Calculated properties

formula	symmetry	system	functional	calculated band gap Eg [eV]
Ga2Al2P3As	#156	-	r2SCAN+D4	1.70
MgY2Te4	C2/m	(010) surface, 4.3 Å film	hybrid DFT (HSE06)	2.92
MoCo8	I4/mmm	(001) surface, 3.5 Å film	PBEsol+DMFT	0.00
Rb2MgZn2Se4	#12	-	HISS	3.35
Y2ScAu	#44	-	v2-sregTM	0.00
Hf2V3Mo2	C2/m	-	r2SCAN+SOC	0.00
MgPd2As	-	(001)-oriented film, about 8 Å thick (on the ordered crystal's own axes), with Zn for the outermost Mg	HSE12s	0.00
Y4NiPd2PtAs4	Pm	-	hybrid DFT (HSE06)	0.00
SrAl2Ge2O8	#147	(10-11) facet, 11.9 Å film	DFT (PBEsol)	2.02
Ti2Ru	Cmcm	-	vdW-DF-cx	0.00
ZrPdAg	I4mm	(110) surface, 7.4 Å film	hybrid DFT (HSE06)	0.00
W2Ga2Al7	-	(010)-oriented film, about 12 Å thick (on the ordered crystal's own axes), with Cd for the outermost Ga	DFT (r2SCAN)	0.00
Pb5SnSe6	#38	two-dimensional (2D) nanosheet, 2 layers	rev-vdW-DF2	0.90
Ta2CoNi5Al4	#139	-	DFT-LDA	0.00
TiTaW2	#44	(010) facet, 6.8 Å film	vdW-DF2	0.00
Sr2ScBiO6	#148	-	hybrid DFT (HSE06)	3.91